{"compound": "ZrO2:(Ga,Ta) in the polar Pca2₁ phase, on 3.12% and 3.12% of cation sites respectively", "system": "unstressed, disorder represented by a single Zr30GaTaO64 quasirandom cell", "method": "HSE06", "remark": "not checked against measurements", "average ion-clamped dielectric constant ε∞": 4.68}
{"compound": "tetragonal (P42/nmc) Hf0.5Zr0.5O2 with Ba on 3.12% of the cation sites and compensating vacancies on 1.56% of the O sites", "system": "clamped to the polar phase's (001) plane at -2% biaxial strain, in its own lowest orientation, one quasi-random Zr16Hf15BaO63 cell", "method": "r2SCAN+rVV10", "remark": "not checked against measurements; the tetragonal cell is distorted, and is tetragonal only on average", "average ion-clamped dielectric constant ε∞": 4.91}
{"compound": "m-phase Hf0.5Zr0.5O2 (P21/c) with a germanium content of 3.12% of all cations", "system": "unstressed, disorder represented by a single Zr16Hf15GeO64 quasirandom cell", "method": "LDA", "remark": "not checked against measurements", "average ion-clamped dielectric constant ε∞": 5.14}
{"compound": "t-HfO2:Ba (P42/nmc) with 3.12% Ba on the cation sublattice and 1.56% charge-compensating V_O on the O sublattice", "system": "εxx = εyy = +3% referred to the polar phase's (111) plane, this phase's own lowest-energy orientation, one SQS realization, Hf31BaO63", "method": "LDA", "remark": "not checked against measurements; the tetragonal cell is distorted, and is tetragonal only on average", "average ion-clamped dielectric constant ε∞": 5.07}
{"compound": "ZrO2:(Y,Nb) in the polar Pca2₁ phase, on 12.5% and 12.5% of cation sites respectively", "system": "unstressed, disorder represented by a single Zr24Y4Nb4O64 quasirandom cell", "method": "LDA", "remark": "not checked against measurements", "average ion-clamped dielectric constant ε∞": 5.59}
{"compound": "t-HfO2:Cd (P42/nmc) with 3.12% Cd on the cation sublattice and 1.56% charge-compensating V_O on the O sublattice", "system": "unstressed, disorder represented by a single Hf31CdO63 quasirandom cell", "method": "PBEsol", "remark": "not checked against measurements; the tetragonal cell is distorted, and is tetragonal only on average; the cell is held, and may deform if free; the atoms moved further after the cell was relaxed, which leaves some stress", "average ion-clamped dielectric constant ε∞": 5.14}
{"compound": "Sc,F-codoped monoclinic ZrO2 (P21/c) with Sc on 6.25% of cation sites and F on 3.12% of anion sites", "system": "unstressed, disorder represented by a single Zr30Sc2O62F2 quasirandom cell", "method": "LDA", "remark": "not checked against measurements", "average ion-clamped dielectric constant ε∞": 5.20}
{"compound": "tetragonal (P42/nmc) HfO2 with Yb on 12.5% of the cation sites and compensating vacancies on 3.12% of the O sites", "system": "stress-free, one quasi-random Hf28Yb4O62 cell", "method": "r²SCAN", "remark": "not checked against measurements; the tetragonal cell is distorted, and is tetragonal only on average; the cell is held, and may deform if free; nearer to cubic than to tetragonal", "average ion-clamped dielectric constant ε∞": 4.62}
{"compound": "t-ZrO2:Y (P42/nmc) with 6.25% Y on the cation sublattice and 1.56% charge-compensating V_O on the O sublattice", "system": "εxx = εyy = -2% referred to the polar phase's (111) plane, this phase's own lowest-energy orientation, one SQS realization, Zr30Y2O63", "method": "PBEsol", "remark": "not checked against measurements", "average ion-clamped dielectric constant ε∞": 5.47}
{"compound": "HfO2:(In,Ta) in the polar Pca2₁ phase, on 3.12% and 3.12% of cation sites respectively", "system": "unstressed, disorder represented by a single Hf30InTaO64 quasirandom cell", "method": "LDA", "remark": "not checked against measurements", "average ion-clamped dielectric constant ε∞": 5.19}
{"compound": "cerium-doped Pca2_1 HfO2 (12.5% of cation sites) with the dopants filling neighbouring cation planes perpendicular to the polar c axis successively", "system": "fully relaxed Hf28Ce4O64 supercell", "method": "PBEsol", "remark": "not checked against measurements", "average ion-clamped dielectric constant ε∞": 5.49}
{"compound": "Hf0.5Zr0.5O2:(Gd,Ta) in the polar Pca2₁ phase, on 3.12% and 3.12% of cation sites respectively", "system": "unstressed, disorder represented by a single Hf15Zr15GdTaO64 quasirandom cell", "method": "r²SCAN", "remark": "not checked against measurements", "average ion-clamped dielectric constant ε∞": 4.88}
{"compound": "t-ZrO2:La (P42/nmc) with 6.25% La on the cation sublattice and 1.56% charge-compensating V_O on the O sublattice", "system": "εxx = εyy = +3% referred to the polar phase's (111) plane, this phase's own lowest-energy orientation, one SQS realization, Zr30La2O63", "method": "PBEsol", "remark": "not checked against measurements; the tetragonal cell is distorted, and is tetragonal only on average", "average ion-clamped dielectric constant ε∞": 5.38}
{"compound": "B-doped polar orthorhombic HfO2 (Pca2₁) with B on 12.5% of cation sites and charge-compensating vacancies on 3.12% of O sites", "system": "unstressed, disorder represented by a single Hf28B4O62 quasirandom cell", "method": "r²SCAN", "remark": "not checked against measurements", "average ion-clamped dielectric constant ε∞": 4.37}
{"compound": "polar orthorhombic (Pca21) HfO2 with N on 6.25% of the anion sites and compensating vacancies on 3.12% of the O sites", "system": "stress-free, Hf32O58N4 cell", "method": "r2SCAN+rVV10", "remark": "not checked against measurements", "average ion-clamped dielectric constant ε∞": 4.91}
{"compound": "Ge-doped t-ZrO2 (P42/nmc, 6.25% Ge on cation sites)", "system": "εxx = εyy = -2% referred to the polar phase's (001) plane, this phase's own lowest-energy orientation, one SQS realization, Zr30Ge2O64", "method": "PBEsol", "remark": "not checked against measurements", "average ion-clamped dielectric constant ε∞": 5.52}